Calculated properties

Ga5 Ru2 Sr1 in Immm, [010]–[100] shear strain: +3%
functional: r2SCAN
DOS within ~0.2 eV of EF: 0.504 states/eV per atom
strain energy: 2.269 meV per atom
shear stress: 1.299 GPa

Mo1 Ni3 Pd4 in I4/mmm, at a pressure of 6 GPa
functional: vdW-DF2
DOS within ~0.2 eV of EF: 1.147 states/eV per atom
spin polarisation in the vicinity of the Fermi level: -9.50 %
maximum spin magnetic moment on a single atom: 0.134 Bohr magnetons

S2 Ta1 in R-3m, ε_[0001] = -1%, uniaxial
functional: MS-PBEl
DOS within ~0.2 eV of EF: 0.503 states/eV per atom

Co2 Sc1 Ti1 in P4/mmm
functional: r²SCAN+SOC
DOS within ~0.2 eV of EF: 0.385 states/eV per atom
maximum spin magnetic moment on a single atom: 1.133 Bohr magnetons
maximum absolute site-resolved orbital moment m_orb: 0.033 Bohr magnetons

TaMo2W3Al2 in C2
functional: PBEsol
DOS within ~0.2 eV of EF: 0.303 states/eV per atom

Al1 Fe1 Ge1 in P4_2/mmc
functional: TPSS
DOS within ~0.2 eV of EF: 0.613 states/eV per atom

Al2 Ir3 Sr1 in P6/mmm
functional: LDA
remark: doubtful
DOS within ~0.2 eV of EF: 0.506 states/eV per atom

MnP-type NiSi in Pnma, [001]–[100] shear strain: +1.8%
functional: HSE06
DOS within ~0.2 eV of EF: 0.183 states/eV per atom

Heusler ScPt2Al
functional: GW (G₀W₀@PBEsol)
DOS within ~0.2 eV of EF: 0.396 states/eV per atom
Fermi-surface average of vF: 8.176 10⁵ m/s

Se6 Tl1 U2 in Immm, +2.4% equibiaxial strain in (001)
functional: r2SCAN
DOS within ~0.2 eV of EF: 0.229 states/eV per atom
spin polarisation in the vicinity of the Fermi level: 47.79 %
maximum spin magnetic moment on a single atom: 2.039 Bohr magnetons

Co1 Pd2 Zn1 in P4mm, +1.5% (001) biaxial strain, out-of-plane dimension fixed
functional: LDA
DOS within ~0.2 eV of EF: 0.858 states/eV per atom
Fermi-surface average of vF: 2.913 10⁵ m/s
spin polarisation in the vicinity of the Fermi level: -56.71 %
maximum spin magnetic moment on a single atom: 1.544 Bohr magnetons
E_MAE (easy axis > 0): 0.111 meV per atom
Ku: 1.354 MJ/m³

Al1 Ga1 La1 Zn2 in Imm2, +1% (001) biaxial strain, out-of-plane dimension fixed
functional: PBEsol
DOS within ~0.2 eV of EF: 0.298 states/eV per atom
strain energy: 1.782 meV per atom
average in-plane stress (σxx + σyy)/2 (tensile > 0): 1.710 GPa

V3Pt5 in P4/mmm
functional: HSE06
DOS within ~0.2 eV of EF: 0.472 states/eV per atom

C1 Pb1 Yb3 in Pm-3m
functional: WC
DOS within ~0.2 eV of EF: 4.181 states/eV per atom

In2 O1 Sr6 in Fm-3m
functional: HSE06
DOS within ~0.2 eV of EF: 1.008 states/eV per atom

Hf1 Pt1 Se6 Sn1 in P3m1, constrained to the HfSnPtS6 lattice
functional: rev-vdW-DF2
DOS within ~0.2 eV of EF: 0.173 states/eV per atom

Bi2 Mg7 in P-31m
functional: PBEsol
remark: doubtful
DOS within ~0.2 eV of EF: 0.448 states/eV per atom

Ag4 Mn1 Pd3 in Immm
functional: BEEF-vdW
DOS within ~0.2 eV of EF: 0.333 states/eV per atom
spin polarisation in the vicinity of the Fermi level: -23.11 %
maximum spin magnetic moment on a single atom: 4.084 Bohr magnetons

Sn2ZrS3Te3 in P3m1, +1.6% uniaxial strain along [11-20], other dimensions held
functional: LDA
DOS within ~0.2 eV of EF: 0.247 states/eV per atom

Cs1 In2 K1 Pb2 in P4mm
functional: TPSS
remark: doubtful: the k-mesh, or the interpolation on it, may be too coarse
DOS within ~0.2 eV of EF: 0.215 states/eV per atom

Co1 Ga1 Ni2 in P4/mmm
functional: LDA
DOS within ~0.2 eV of EF: 1.143 states/eV per atom
Fermi-surface average of vF: 2.136 10⁵ m/s
spin polarisation in the vicinity of the Fermi level: -49.70 %
maximum spin magnetic moment on a single atom: 1.062 Bohr magnetons
E_MAE (easy axis > 0): 0.061 meV per atom
Ku: 0.914 MJ/m³

Ag1 Ge2 Sn1 Te4 in P2/m
functional: r2SCAN
DOS within ~0.2 eV of EF: 0.422 states/eV per atom

Au3 Cu1 Re1 in C2/c, -1% equibiaxial strain in (100)
functional: r2SCAN
DOS within ~0.2 eV of EF: 0.451 states/eV per atom
spin polarisation in the vicinity of the Fermi level: 22.63 %
maximum spin magnetic moment on a single atom: 1.803 Bohr magnetons

RuCoCuAl in P4mm
functional: HSE06
remark: doubtful: the cells may be in different spin or electronic states, so their differences needn't come from the stated change
DOS within ~0.2 eV of EF: 0.366 states/eV per atom
spin polarisation in the vicinity of the Fermi level: -46.67 %
maximum spin magnetic moment on a single atom: 1.747 Bohr magnetons

LaRu3Ni2 in P6/mmm
functional: BLYP
DOS within ~0.2 eV of EF: 1.181 states/eV per atom

F1 S1 Sm1 in P4/nmm
functional: r2SCAN
DOS within ~0.2 eV of EF: 0.788 states/eV per atom
spin polarisation in the vicinity of the Fermi level: 98.84 %
maximum spin magnetic moment on a single atom: 4.989 Bohr magnetons

Hg1 Pb2 Sn2 Te5 in R3m
functional: r2SCAN
DOS within ~0.2 eV of EF: 0.185 states/eV per atom

Cd1 S1 Zr3 in Cmcm
functional: r2SCAN
DOS within ~0.2 eV of EF: 0.833 states/eV per atom
VRH shear modulus G: 43.00 GPa
Young's modulus (Voigt–Reuss–Hill average): 114.6 GPa
Poisson's ratio νH in the Hill approximation: 0.332
polycrystalline P-wave velocity: 5.086 km s⁻¹
aggregate shear-wave velocity VS: 2.549 km s⁻¹

Ba1 F6 Nb1 in Fm-3m
functional: WC
remark: doubtful: the average over energy may be far from the value at the Fermi level itself, and can even change the other way
DOS within ~0.2 eV of EF: 1.799 states/eV per atom

Cu1 Zn7 in R-3m
functional: WC
DOS within ~0.2 eV of EF: 0.303 states/eV per atom

Ag2 Sb1 Se4 Sn1 in P2/m, constrained to the Ag2SnSbTe4 lattice
functional: rMS-RPBEl
DOS within ~0.2 eV of EF: 0.291 states/eV per atom

Co1 Cu1 Ir1 Zn1 in F-43m
functional: v2-sregTM
remark: doubtful: the run may have ended in a false, metastable or unconverged electronic or spin state
DOS within ~0.2 eV of EF: 0.758 states/eV per atom
Fermi-surface average of vF: 2.915 10⁵ m/s
spin polarisation in the vicinity of the Fermi level: -58.64 %
maximum spin magnetic moment on a single atom: 1.903 Bohr magnetons